At the DFT-r2SCAN level, Zr2PtP (P21/m) shows a colour CIELAB (L*) of 72, a colour CIELAB (a*) of 0.00, a colour CIELAB (b*) of 1 and a colour CIELAB (C*) of 1.
At the DFT-r2SCAN level, ZrIr (#63) shows a colour CIELAB (L*) of 77, a colour CIELAB (a*) of 1, a colour CIELAB (b*) of 3 and a colour CIELAB (C*) of 3.
At the DFT-r2SCAN level, Nb6Ru5Cu (#71) shows a colour CIELAB (L*) of 81, a colour CIELAB (a*) of 0.00, a colour CIELAB (b*) of -1 and a colour CIELAB (C*) of 1.
According to DFT-r2SCAN, Ti3Mn3Ge2Si (#189) has a colour CIELAB (L*) of 76, a colour CIELAB (a*) of 8, a colour CIELAB (b*) of 2 and a colour CIELAB (C*) of 8.
At the r2SCAN+U level, BiPuO4 (#141) shows a colour CIELAB (L*) of 49, a colour CIELAB (a*) of -5, a colour CIELAB (b*) of -4 and a colour CIELAB (C*) of 6.
According to r2SCAN+rVV10, Y3HfSb5 (#193) has a colour CIELAB (L*) of 78, a colour CIELAB (a*) of -1, a colour CIELAB (b*) of 2 and a colour CIELAB (C*) of 3.
At the DFT-r2SCAN level, Zr2AlC (R-3m) shows a colour CIELAB (L*) of 75, a colour CIELAB (a*) of 2, a colour CIELAB (b*) of 1 and a colour CIELAB (C*) of 2.
According to DFT-r2SCAN, La2ZrIr4Ga3 (P-4m2) has a colour CIELAB (L*) of 75, a colour CIELAB (a*) of 1, a colour CIELAB (b*) of -1 and a colour CIELAB (C*) of 1.